DFT results

compound  space group  system  method  remark  result
NbMoN2  P-3m1  -  DFT (LDA)  -  average DOS within approximately ±0.2 eV of the Fermi level 0.376 states/eV per atom
palladosilicide (palladium silicide)  -  +1.2% strain applied along the [1-100] axis  DFT-r2SCAN  -  average DOS within approximately ±0.2 eV of the Fermi level 0.202 states/eV per atom; E_strained − E_unstrained 0.582 meV per atom; stress along the uniaxial loading direction (positive for tension) 1.133 GPa
Bi (bismuth)  #229  -  PW91  -  average DOS within approximately ±0.2 eV of the Fermi level 0.644 states/eV per atom; ⟨vF⟩ 13.68 10⁵ m/s
NbTaAl6  #123  P = 16 GPa  optB86b-vdW  -  average DOS within approximately ±0.2 eV of the Fermi level 0.135 states/eV per atom
BaSrRu2O6  #38  -  DFT-r2SCAN  -  average DOS within approximately ±0.2 eV of the Fermi level 0.612 states/eV per atom
TiTaAl6  #65  biaxial ε∥ = -3%, (001) plane  DFT-PBEsol  -  average DOS within approximately ±0.2 eV of the Fermi level 0.304 states/eV per atom; E_strained − E_unstrained 31.43 meV per atom; mean biaxial stress (tension positive) -11.34 GPa
Y3ScCu4  #229  biaxial ε∥ = -1%, (111) plane  DFT-r2SCAN  -  average DOS within approximately ±0.2 eV of the Fermi level 0.589 states/eV per atom; E_strained − E_unstrained 1.769 meV per atom; mean biaxial stress (tension positive) -1.453 GPa
PdNi2In3  #160  P = 4 GPa  DFT-r2SCAN  -  average DOS within approximately ±0.2 eV of the Fermi level 0.512 states/eV per atom
CsHgMoS4  F-43m  -  vdW-DF-cx  -  average DOS within approximately ±0.2 eV of the Fermi level 0.593 states/eV per atom
RuWCrN3  #156  -  LDA (VWN)  -  average DOS within approximately ±0.2 eV of the Fermi level 0.575 states/eV per atom
Cd5SSe4  #166  -  DFT-PBEsol  doubtful  average DOS within approximately ±0.2 eV of the Fermi level 0.174 states/eV per atom
LuNi5  #191  -  DFT-PBEsol  -  average DOS within approximately ±0.2 eV of the Fermi level 1.166 states/eV per atom; spin polarisation near the Fermi level -17.44 %; largest local magnetic moment (spin contribution) 0.288 μB
LiAu2Sb2  #139  P = 1.5 GPa  DFT-PBE  -  average DOS within approximately ±0.2 eV of the Fermi level 0.310 states/eV per atom
FeCoB2  #11  +0.75% strain applied along the [010] axis  DFT-PBE  -  average DOS within approximately ±0.2 eV of the Fermi level 0.653 states/eV per atom; spin polarisation near the Fermi level -67.57 %; largest local magnetic moment (spin contribution) 1.086 μB; E_strained − E_unstrained 0.383 meV per atom; stress along the uniaxial loading direction (positive for tension) 2.089 GPa
GaInNAs  R3m  at 4 GPa  r2SCAN+rVV10  -  average DOS within approximately ±0.2 eV of the Fermi level 0.201 states/eV per atom
NiAl (nickel monoaluminide)  #12  -  DFT-PBEsol  -  average DOS within approximately ±0.2 eV of the Fermi level 0.515 states/eV per atom